DFT results

## amorphous Ga-Zn oxide (Ga:Zn = 1:2), Zn atom (bonded to 4 O at 1.87 to 2.07 Å), defect-free, quenched sample 7
LAK on r²SCAN geometries results
remark: such values missed their lab check; a learned potential made the glass; the sign means little, as η is near 1
zinc-67 quadrupolar coupling C_Q: 20.1 MHz

## amorphous In-Zn mixed oxide with a molar In-to-Zn ratio of 1:5, Zn atom (bonded to 3 O and 1 H; to 4 O without the defect; 1.67 Å from the defect) at interstitial H (charge -1; as H on metal; nearest metals Zn at 1.6 Å, Zn at 1.7 Å, Zn at 2.9 Å, Zn at 3.2 Å and Zn at 3.2 Å)
HSE06 on r²SCAN geometries results
remark: such values missed their lab check; a learned potential made the glass; usually not the lowest form at this charge; includes a lasting rearrangement of the glass
zinc-67 quadrupolar coupling C_Q: -15.4 MHz

## amorphous Ga-Zn mixed oxide with a molar Ga-to-Zn ratio of 1:5, Zn atom (bonded to 4 O; 3.54 Å from the defect) at an O vacancy holding one H (charge +1; as H on metal; the missing O was bonded to 1 Ga and 3 Zn; nearest metals Ga at 1.7 Å, Zn at 2.0 Å, Zn at 2.3 Å, Zn at 2.4 Å and Zn at 3.4 Å)
DFT-r2SCAN results
remark: such values missed their lab check; a learned potential made the glass
zinc-67 quadrupolar coupling C_Q: 15.6 MHz
η_Q: 0.61

## amorphous mixed oxide of indium, gallium and zinc in the atomic proportions 2:1:3, Zn atom (bonded to 4 O; 2.99 Å from the defect) at an O vacancy holding two H (charge +2; as one H on metal and a hydroxyl; the missing O was bonded to 3 In and 1 Zn; nearest metals In at 2.0 Å, Zn at 2.3 Å, In at 2.4 Å, In at 2.8 Å and Zn at 2.8 Å)
DFT-r2SCAN results
remark: such values missed their lab check; a learned potential made the glass
zinc-67 quadrupolar coupling C_Q: 27.6 MHz
η_Q: 0.48

## amorphous Ga-Zn mixed oxide with a molar Ga-to-Zn ratio of 1:1, Zn atom (bonded to 3 O and 1 H; to 4 O without the defect; 2.05 Å from the defect) at an O vacancy holding two H (charge +2; as one H on metal and a hydroxyl; the missing O was bonded to 1 Ga and 2 Zn; nearest metals Ga at 1.7 Å, Zn at 2.1 Å, Zn at 2.1 Å, Zn at 2.9 Å and Zn at 3.8 Å)
LAK on r²SCAN geometries results
remark: such values missed their lab check; a learned potential made the glass
zinc-67 quadrupolar coupling C_Q: -31.8 MHz

## amorphous In-Zn oxide (In:Zn = 1:2), Zn atom (neighbours O at 1.99, 2.05, 2.06 and 2.07 Å; H at 1.82 Å; nearest metal Zn at 2.89 Å; 1.82 Å from the defect) at interstitial H (charge -1; as H on metal; nearest metals Zn at 1.8 Å, In at 2.0 Å, Zn at 2.8 Å, Zn at 3.0 Å and In at 3.0 Å)
DFT-r2SCAN results
remark: such values missed their lab check; a learned potential made the glass; usually not the lowest form at this charge
zinc-67 quadrupolar coupling C_Q: 11.1 MHz
η_Q: 0.74

## amorphous In-Ga-Zn oxide (In:Ga:Zn = 1:3:6), Zn atom (neighbours O at 1.81, 1.89 and 2.01 Å; nearest metal Zn at 2.70 Å; 2.38 Å from the defect) at an O vacancy (charge +2; the missing O was bonded to 4 Zn; nearest metals Zn at 2.4 Å, Zn at 2.8 Å, Zn at 3.0 Å, Zn at 3.1 Å and Ga at 3.6 Å)
HSE06 on r²SCAN geometries results
remark: such values missed their lab check; a learned potential made the glass; includes a lasting rearrangement of the glass
zinc-67 quadrupolar coupling C_Q: 53.0 MHz
η_Q: 0.77